DFT results

Formula & Symmetry & Case & Theory & Result \\
\hline
Au7Cu2(10-10) slab & P-62m, No. 189 & 20.0 Å film & DFT-r2SCAN & WF 5.09 eV \\
CoPd2Pt2(110) slab & I4/mmm, No. 139 & 3.8 Å film & PBEsol+DMFT & maximum long-time d-shell magnetic moment in the paramagnetic phase 1.873 μB; instantaneous d-shell moment (maximum over sites) 2.030 μB \\